Simulation summary

[PET-OMAD-S (machine-learned potential)] Ca2CrMoO8 (I-4m2): bulk modulus K = 75 GPa
[PET-OMAD-S+D3(BJ) (machine-learned potential)] Mg4PbSiO8 (P3m1) (remark: doubtful: the cell is unstable against strain in DFT): bulk modulus K = 110 GPa